Q: What does HSE06 give for N_S in cubic cadmium sulphide [F-43m, #216] (remark: this charge state isn't settled)?
A: The distance between N and its nearest neighbor S in the +3 charge state is 1.57 Å, the N displacement from the ideal lattice site, charge state +3 is 1.04 Å, the distance between N and its nearest neighbor S in the +2 charge state is 1.66 Å and the N displacement from the ideal lattice site, charge state +2 is 1.29 Å.